Computed values

At the HSE06 level, the point defect W_Ge in stannite-type copper zinc germanium sulfide (1-in-4 replacement) shows a lattice constant a of 5.331 Å, a lattice constant c of 10.71 Å, a mean distance from the doped site to its 4 nearest neighbours of 2.299 Å and a change in volume per atom of 0.696 %.